Simulation summary

Co(tmeda)(CH3)Cl adsorbed on Al/Co-terminated CoAl(110), tmeda: tetramethylethylenediamine by rev-vdW-DF2 (remark: some starts fell apart, so it may be short-lived) => shortest adsorbate-to-substrate Co–Al bond distance 2.39 Å, nearest-neighbor distance from adsorbate Co to surface Co 2.69 Å, shortest adsorbate-to-substrate C–Co bond distance 2.04 Å, shortest adsorbate-to-substrate C–Al bond distance 2.51 Å, shortest adsorbate-to-substrate H–Co bond distance 1.59 Å, shortest adsorbate-to-substrate Cl–Co bond distance 2.31 Å